When cubic perovskite strontium germanate is calculated with a calculation of effective masses (r2SCAN on HSE06's structure, without spin-orbit coupling), the m$_h$* along the lightest direction is 1.71 m₀, the effective hole mass m$_h$* along the direction of largest mass is 1.71 m₀, the DOS effective mass m$_d$* for holes is 4.73 m₀, the VB1–VB2 splitting at the VBM is 0.00 eV and the minimum splitting between the top two valence bands near the VBM is 0.00 eV.
We ran a calculation of effective masses (r2SCAN on HSE06's structure, without spin-orbit coupling) on BeSe$_2$Zn in I$\bar{4}$2d and found that its m$_h$* along the lightest direction is 0.65 m₀, its effective hole mass m$_h$* along the direction of largest mass is 0.66 m₀, its DOS effective mass m$_d$* for holes is 1.29 m₀, its VB1–VB2 splitting at the VBM is 0.03 eV and its minimum splitting between the top two valence bands near the VBM is 0.00 eV.